Simulation summary

HfSn2Se6 (R-3) by HSE06+D3 => V/N 26.8 Å³ per atom
LaAlO (P4/nmm), biaxially strained by +2% in the (001) plane by OFR2 => V/N 22.6 Å³ per atom